Computed values

compound & system & method & remark & quadrupole coupling C_Q of ¹⁷O [MHz] & field-gradient asymmetry η \\
\hline
glassy InGaZnO$_4$ & O atom (bonded to 1 In and 3 Zn; 2.32 Å from the defect) at an O vacancy holding one H (charge -1; as H on metal; the missing O was bonded to 1 In and 3 Zn; nearest metals In at 1.4 Å, Zn at 2.2 Å, Zn at 2.4 Å, Zn at 3.0 Å and In at 3.2 Å) & r2SCAN & such values missed their lab check; a learned potential made the glass; metals trap two of the electrons, and in HSE06 such forms are almost never as stable as charge +1; includes a lasting rearrangement of the glass & -2.53 & 0.85 \\